Simulation summary

Au$_3$In$_3$BiSb$_2$ (P3m1) | r²SCAN (remark: doubtful: it includes the strain energy of another functional's geometry) | formation energy -0.09 eV per atom